First-principles data

With vdW-DF2, we obtain for MgZr2In in Fmmm (remark: doubtful: the cell and its end members may not have kept one structure) an energy relative to the composition-weighted average of MgZr3 and MgIn3 in their I4/mmm forms of -103.1 meV atom⁻¹.
With LDA, we obtain for Mg2ZrIn5 in C222 (remark: doubtful: it includes the strain energy of another functional's geometry) an energy relative to the composition-weighted average of MgZr3 and MgIn3 in their I4/mmm forms of -81.22 meV atom⁻¹.